PBEsol run on H-passivated Si0.5Ge0.5(100)-2×1 surface with one H atom per dimer atom, band of the umbrella of CH3 bonded to N (mixed with the antisymmetric deformation of CH3 bonded to N; 7 modes per cell) at the reacting site after the step Si-H* + Hf(NMe2)4 → Si-Hf(NMe2)3* + HNMe2, 1.2 nm² per periodic cell (remark: not checked against measurements; one random arrangement of the alloy; the product may have lower forms) finished: IR band intensity per simulation cell (electric field along the surface normal) = 7.7 km/mol
PBE0-D3(BJ)//ωB97X-D3(BJ) run on dissociative electron ionisation of an isolated PtBr4 molecule into PtBr3⁺, atomic bromine and 2 outgoing electrons (remark: not checked against measurements; a ground state's spin is unsure) finished: reaction threshold energy from thermochemistry at 0 K = 11.32 eV
LDA run on rutile TiO2 with 2 Al for Ti and 1 O vacancy in 12 formula units, one quasi-random cell, stress-free, space group P1, the ideal rutile cell's axes a ≤ b, single domain at 0 K and fixed strain (remark: the same calculation in r2SCAN+rVV10 missed its lab check; the cell is polar, so this may be a frozen ferroelectric's response; undoped rutile TiO2 comes out much too soft) finished: dielectric constant along c between fields of ±1 MV/cm = 128, electric polarisation induced by a 1 MV/cm field in the less polarisable sense of the c axis = 11.12 μC cm⁻², charged energy density at 1 MV/cm along c, in the less polarisable sense = 5.34 J/cm³, field-induced polarisation along c at 1 MV/cm, softer sense = 11.36 μC cm⁻², electrostatic energy density stored under a field of 1 MV/cm applied in the softer sense of the c axis = 5.48 J/cm³
LAK on r2SCAN geometries run on melt-quenched amorphous InGaZnO4 (quench rate 3 K/ps), O atom (bonded to 1 In, 1 Ga and 1 Zn; 3.39 Å from the defect) at interstitial H (charge +1; as a hydroxyl; nearest metals Ga at 2.3 Å, In at 2.5 Å, In at 2.8 Å, In at 3.1 Å and Zn at 3.2 Å) (remark: such values missed their lab check; a learned potential made the glass) finished: C_Q(¹⁷O) = -4.43 MHz
r2SCAN on HSE06 geometries run on Si2N2O (space group Cmc21), Zn on Si's site, charge 0, spin 1, about C1 symmetry, nucleus: O with 2 Si at 1.61 to 1.64 Å, 2.66 Å from the atom with the most spin (remark: in a test radical the isotropic part was over 25% off the all-electron value) finished: ¹⁷O hyperfine coupling (A_xx + A_yy + A_zz)/3 = -4.69 MHz, anisotropic ¹⁷O hyperfine coupling constant b (A∥ = a + 2b) = -1.98 MHz
PBEsol run on cubic iridium (Ir) (space group Fm-3m), Si randomly substituted for Ir, concentration of 5.8 per 100 host sites finished: RMS atomic displacement from lattice sites = 0.05 Å, largest principal strain against the perfect crystal at equal volume (in any cell, uncertain by up to 2 points) = 0.2 %
PBEsol (partly with r2SCAN force constants) + T-matrix and Boltzmann transport run on zinc-blende GaSb (space group F-43m), P on Ga's site, neutral, 1e20 defects/cm³, 300 K, relaxation-time approximation (remark: the same calculation in r2SCAN missed its lab check; rough, as its electronic state depends on the k-points; the host's gap nearly or wholly closes in this functional; the force constants are rough) finished: phonon frequency f_50 at 50% of the accumulated κ_ph = 1.4 THz, Λ_ph at 50% cumulative κ_ph = 68 nm
HSE06-D3(BJ)//r2SCAN+rVV10 run on low-cristobalite SiO2(101) with 4.9 single silanol groups per square nanometre, reaction La-O-H* + Hf(NMe2)4 → La-O-Hf(NMe2)3* + HNMe2 (next cycle's ligand exchange; following O-H* + LaCp3 → O-La(C5H5)2* + CpH and then O-La(C5H5)2* + H2O → O-La(C5H5)(OH)* + CpH and then O-La(C5H5)(OH)* + H2O → O-La(OH)2* + CpH; the grafted La is bonded to two O and two OH of the surface), in-plane supercell area 1.63 nm² (remark: r2SCAN+rVV10 missed its lab check on barriers; a barrierless path may exist; a lower path may exist; other bonds change too) finished: surface reaction barrier from the adsorbed reactant, E_act = 0.82 eV
PBEsol run on wurtzite BeO with Mg on 8.33% of the cation sites, stress-free, one quasi-random Be44Mg4O48 cell (remark: not checked against measurements) finished: unit-cell parameter a = 2.746 Å, c-axis lattice constant = 4.420 Å
PBE0-D3(BJ)/SMD//B3LYP-D4 with 12 explicit outer waters run on aqueous half-reaction [CoF3(H2O)3] + e⁻ ⇌ [CoF3(H2O)3]⁻ (remark: the method's mean absolute error on like measurements is 0.19 V) finished: standard reduction potential vs. SHE = 1.91 V
r2SCAN+rVV10 run on Sn(NMe2)4 adsorbed on AlN(0001), with NH2 on three in four of the top Al atoms and NH3 on the rest, intact molecule, surface coverage 1.00 nm^-2 (remark: the slab has an unscreened polarization field) finished: E_def(surface) = 0.02 eV, adsorbate deformation energy = 0.03 eV, adsorbate-surface interaction energy E_int at the adsorbed geometry = -0.76 eV, E_c^nl contribution to E_ads = -0.54 eV
r2SCAN+rVV10 with HSE06 band edges run on 3R-molybdenum disulphide, Hf substitutional on Mo (remark: a further charge may be stable) finished: highest stable charge q = 0.00 e, minimum stable charge state = -2 e
optB86b-vdW on r2SCAN geometries run on cubic tantalum (Ta) (space group Im-3m), Ni dissolved (remark: the same calculation in r2SCAN missed its lab check on differences between solutes) finished: activation energy for vacancy-mediated diffusion at equilibrium, referenced to the most stable site = 4.12 eV
r2SCAN+rVV10 with PBEsol's Born charges and ε∞ run on TiO2 (rutile), (101) film at +2% biaxial strain, space group P1, the ideal rutile cell's axes, single domain at 0 K and fixed strain (remark: this method missed its lab check; its symmetry isn't settled; r2SCAN+rVV10 missed a lab check of how strain shifts anatase's soft mode; undoped rutile TiO2 comes out much too soft) finished: field-induced polarization perpendicular to the film at 1 MV/cm, for the softer field polarity = 30.34 μC cm⁻², electrostatic energy density stored at 1 MV/cm in the dielectrically softer direction along the film normal = 15.82 J/cm³
r2SCAN+rVV10 run on pristine Mo(110) surface, reaction OMe* → O* + CH3* (ligand's decomposition on a metal; following MeOH → OMe* + H), in-plane supercell area 1.12 nm² (remark: not checked against measurements) finished: reaction energy ΔE = -1.57 eV
r2SCAN run on Ia-3 phase of In2O3 with hafnium incorporated at 3.12% of its indium sites (9.5×10²⁰ dopants per cm³), periodic array of neutral dopants, site beside 6 O, at the undoped r2SCAN lattice, site symmetry 2 (remark: the same calculation in HSE06 missed its lab check; another form is close in energy, and other methods may prefer it) finished: Δm*_opt/m*_opt due to SOC (rigid-band undoped host, same electron count) = 0.0 %